SiGeO4 (Cmmm), +3% uniaxial strain along [001] by PBE → energy relative to the unstrained cell 10.62 meV/atom, uniaxial stress, positive in tension 12.69 GPa
rhombohedral Na2SnWO6 (R-3, #148), (0001) plane strained biaxially by -0.75% by PET-OMAD-S (machine-learned potential) → energy relative to the unstrained cell 1.117 meV/atom, mean in-plane stress, positive in tension -2.065 GPa
monoclinic Hf2Zr2AuCu (C2/m, #12), (010) plane strained biaxially by -3% by PET-OMat-S (machine-learned potential) → energy relative to the unstrained cell 20.14 meV/atom, mean in-plane stress, positive in tension -5.319 GPa
monoclinic In5Al3P7As (Cm, #8), (001) plane strained biaxially by +1.5% by PET-OMAD-S (machine-learned potential) → energy relative to the unstrained cell 3.137 meV/atom, mean in-plane stress, positive in tension 1.357 GPa
Hg4Zn4S7Se (P3m1), -3% uniaxial strain along [0001] by r2SCAN+D4 (remark: doubtful: it includes the strain energy of another functional's geometry) → energy relative to the unstrained cell 2.471 meV/atom
anatase titanium dioxide, (001) plane strained biaxially by +3% by PBEsol → energy relative to the unstrained cell 18.24 meV/atom, mean in-plane stress, positive in tension 8.768 GPa
cubic HfNF (F-43m, #216), -1.2% [111] uniaxial strain by PET-MAD-S 1.6+D3(BJ) (machine-learned potential) → energy relative to the unstrained cell 0.701 meV/atom, uniaxial stress, positive in tension -1.731 GPa
orthorhombic TiGeO4 (Cmmm, #65), (100) plane strained biaxially by +2% by r²SCAN → energy relative to the unstrained cell 13.96 meV/atom, mean in-plane stress, positive in tension 11.27 GPa
orthorhombic SrPbZr2O6 (Pmm2, #25), +1.5% strain along the [010] axis, no transverse cell relaxation by SevenNet-l3i5 (machine-learned potential) → energy relative to the unstrained cell 2.420 meV/atom, uniaxial stress, positive in tension 3.358 GPa
cubic Mg3Cu3As4 (P-43m, #215), (001) plane strained biaxially by +2% by PET-OMat-S (machine-learned potential) → energy relative to the unstrained cell 3.714 meV/atom, mean in-plane stress, positive in tension 1.472 GPa
monoclinic ZrMoO4 (P21, #4), +4.5% strain along the [001] axis, no transverse cell relaxation by PET-OMAD-S (machine-learned potential) → energy relative to the unstrained cell 18.14 meV/atom, uniaxial stress, positive in tension 12.02 GPa
rhombohedral ordered Mg0.4Zn0.6O (R3m, #160), under biaxial strain of -2.4% in the (0001) plane, other dimensions fixed by rigid-ion Morse (force field) → energy relative to the unstrained cell 14.38 meV/atom, mean in-plane stress, positive in tension -8.576 GPa
tetragonal Ca3Zr3Sn2C2 (P-4m2, #115), under biaxial strain of +1% in the (100) plane, other dimensions fixed by SevenNet-0 (machine-learned potential) → energy relative to the unstrained cell 2.346 meV/atom, mean in-plane stress, positive in tension 1.709 GPa
orthorhombic tridymite (silica) (C2221, #20), +1.12% [001]/[010] shear strain by non-SCC DFTB (tight binding) → energy relative to the unstrained cell 0.178 meV/atom, shear stress 0.363 GPa
orthorhombic tantalum pentoxide (Ta2O5) (Cmmm, #65), -1% [010] uniaxial strain by PBEsol → energy relative to the unstrained cell 1.179 meV/atom, uniaxial stress, positive in tension -2.761 GPa
monoclinic W3Ge2Si4 (C2/m, #12), +4.5% [001]/[010] shear strain by SevenNet-0 (machine-learned potential) → energy relative to the unstrained cell 4.317 meV/atom, shear stress 2.188 GPa
zinc-blende gallium antimonide, +1.5% strain along the [110] axis, no transverse cell relaxation by LDA → energy relative to the unstrained cell 1.963 meV/atom, uniaxial stress, positive in tension 1.454 GPa
BiSbTe3, two-dimensional crystal, in-plane ε_xx = ε_yy = -0.5% by PBEsol+D3(BJ) → energy relative to the unstrained cell 0.415 meV/atom, mean in-plane stress, positive in tension -0.405 N/m
monoclinic Ge9SnSi2 (Cm, #8), +1.5% [010] uniaxial strain by r²SCAN → energy relative to the unstrained cell 1.995 meV/atom, uniaxial stress, positive in tension 1.946 GPa
In2GeSiO7 (Cm), +1% uniaxial strain along [010] by PBEsol → energy relative to the unstrained cell 0.336 meV/atom, uniaxial stress, positive in tension 1.047 GPa
rhombohedral WSTe (R3m, #160), +2.25% [0001]/[1-100] shear strain by PBE+D3(BJ) → energy relative to the unstrained cell 1.022 meV/atom, shear stress 0.736 GPa
tetragonal SrCaRu2O6 (I-42m, #121), (100) plane strained biaxially by +1.5% by MACE-MPA-0 (machine-learned potential) → energy relative to the unstrained cell 3.411 meV/atom, mean in-plane stress, positive in tension 2.979 GPa
alpha-quartz germanium dioxide (P3221, #154), (11-20) plane strained biaxially by +0.75% by CHGNet 0.3.0 (machine-learned potential) → energy relative to the unstrained cell 0.333 meV/atom, mean in-plane stress, positive in tension 0.484 GPa
monoclinic SnGeSi2O8 (P2/m, #10), under biaxial strain of +1.5% in the (001) plane, other dimensions fixed by SevenNet-l3i5 (machine-learned potential) → energy relative to the unstrained cell 7.223 meV/atom, mean in-plane stress, positive in tension 7.951 GPa